crystal & case & theory & remark & result \\
\hline
non-crystalline HfO$_2$ with 6.7 surface OH groups per square nanometer & reaction O-H* + HfCp(OMe)3 → O-Hf(C5H5)(OMe)2* + MeOH (HfCp(OMe)3 = (cyclopentadienyl)trimethoxohafnium) at a full inhibitor layer of butanethiol (bound by BuSH + OH* → C4H9S* + H2O; 3.3 per nm²), less one molecule per cell,, 1.19 nm² cell & optB88-vdW//r²SCAN+rVV10 & not checked against measurements; one patch of a glass that a learned potential made & transition-state energy (relative to the separated reactants) -1.00 eV; activation barrier (from the adsorbed state) 0.62 eV; shift of the transition-state energy by the inhibitor (inhibited less uninhibited surface, each at its best site) 0.86 eV; reaction energy (from the separated reactants to the adsorbed products) -1.34 eV; reaction energy (from the separated reactants to the separated products) -0.78 eV \\
bare W(110) & reaction [C4H9S]* + WF6 → F* + [C4H9S]WF5* at a full inhibitor layer of butanethiol (bound by BuSH → C4H9S* + ½ H2; 6.1 per nm²), less one molecule per cell,, 1.48 nm² cell & r²SCAN+rVV10 & not checked against measurements; from a constrained structure, not a true saddle; the reference layer relaxed to a lower form & transition-state energy (relative to the separated reactants) -1.48 eV; activation barrier (from the adsorbed state) 0.49 eV \\